Calculations on a Si atom (in Cl4Si2; bonded to 2 Cl and Si, and to O of the surface) of reacted Si2Cl6 (split into Cl4Si2 (on O and Ru) and 2 × Cl (on Ru)) on Ru(0001) slab with an ordered (2×2) overlayer of O adatoms in threefold hcp positions (¼ monolayer) (coverage 0.99 per nm²) with r2SCAN+rVV10 (remark: other products may be lower) yield a Si-Cl bond length (min) of 2.04 Å, a Si-Cl bond length (max) of 2.13 Å, a d(Si–Si) of 2.35 Å, a Si–O bond length to the surface of 1.62 Å and a height h above the top non-H atom of the adsorbate-free slab of 1.6 Å.

Calculations on a Si atom (in Cl4Si2; bonded to 3 Cl and Si) of the adsorbed product of the step O-Si(SiCl3)Cl2* + H → O-Si(SiCl3)Cl* + HCl (earlier: Si2Cl6 binds at O-H and loses Cl as HCl; SiCl3 = trichlorosilyl) on hydroxylated α-cristobalite SiO2(101) (single silanols, 4.9 OH/nm²) (coverage 0.61 per nm²) with r2SCAN+rVV10 (remark: the product may have lower forms) yield a Si-Cl bond length (min) of 2.04 Å, a Si-Cl bond length (max) of 2.05 Å, a d(Si–Si) of 2.36 Å and a height h above the top non-H atom of the adsorbate-free slab of 2.1 Å.